Simulation summary

formula; symmetry; system; method; remark; ⁹¹Zr quadrupole coupling constant CQ [MHz]
hafnium zirconium oxide (HfZrO4); Pc; S at the O position, polar orthorhombic phase, Hf and Zr in alternate (001) planes, charge -1, spin 1/2, on the O site with 1 Hf and 2 Zr at a mean 2.11 Å, about C1 symmetry, nucleus: Zr with 7 O at 2.09 to 2.22 Å, 3.19 Å from the atom with the most spin; r2SCAN on HSE06 geometries; not checked against measurements; 11.9